Q: What does r2SCAN meta-GGA give for an O atom (bonded to 1 In, 1 Ga and 2 Zn; to 1 Ga and 2 Zn without the defect; 3.64 Å from the defect) at an O vacancy holding one H (charge -1; as H on metal; the missing O was bonded to 1 In, 2 Ga and 1 Zn; nearest metals Ga at 1.8 Å, Ga at 2.1 Å, In at 2.3 Å, Zn at 2.4 Å and In at 3.7 Å) in amorphous InGaZnO4 (a-InGaZnO4) (remark: not checked against measurements; a learned potential made the glass; metals trap two of the electrons, and in HSE06 such forms are almost never as stable as charge +1; without the cell's charged background, about 0.2 eV higher per unit of positive charge; with the core hole its sign may differ)?
A: The initial-state ΔBE(O 1s) vs. the O mean in the defect-free film is 0.12 eV and the ΔE_B(O 1s, initial state) with respect to the same site in the defect-free cell is 0.70 eV.